1. Au8Zn2In (space group C2/m): r2SCAN+SOC calculated E_gap 0.00 eV
2. La4Cu4As3P (space group Imm2), at 6 GPa: DFT (r2SCAN) average DOS within approximately ±0.4 eV of the Fermi level 0.582 states/eV per atom
3. Y3RhAgPdGa3 (space group P-6), uniaxially strained by +1.5% along [11-20], zero transverse strain: DFT-PBEsol average DOS within approximately ±0.2 eV of the Fermi level 0.788 states/eV per atom, E(ε) − E(0) 1.984 meV atom⁻¹, tension-positive uniaxial stress 2.010 GPa
4. MgSn5Se6 (space group C2/m): SOGGA calculated E_gap 0.00 eV
5. CdZn4S2Se3 (space group Imm2), (100) in-plane biaxial strain of -3%: Stillinger-Weber (force field) volume 21.8 A^3/atom
6. Nb3CrN3 (space group Immm): hybrid DFT (HSE06) net magnetization 0.24 Bohr magnetons per atom
7. AgSbO2 (space group Pma2): PBE0-1/3 median optical transition energy 7.808 eV
8. La2Pt8NiPd (space group P6/mmm), (10-10) in-plane biaxial strain of +2%: PET-OMAD-S (machine-learned potential) volume 18.3 A^3/atom
9. In2TeS4 (space group C2/m): rev-vdW-DF2 volume 25.8 A^3/atom
10. Sc4SbTe4 (space group C2/m), uniaxial strain ε = -2% along [001]: DFT-PBEsol average DOS within approximately ±0.2 eV of the Fermi level 0.300 states/eV per atom, E(ε) − E(0) 2.084 meV atom⁻¹, tension-positive uniaxial stress -1.277 GPa
11. Ta5Nb3 (space group P4/mmm), +1.5% (001) biaxial strain, out-of-plane dimension fixed: DFT-PBEsol average DOS within approximately ±0.2 eV of the Fermi level 1.481 states/eV per atom, mean in-plane stress (negative in compression) 6.319 GPa
12. ZnSnAsP (space group I212121), +2.4% uniaxial strain along [100]: GW (G0W0@r2SCAN) calculated smallest valence-to-conduction band gap at the same k-point 1.041 eV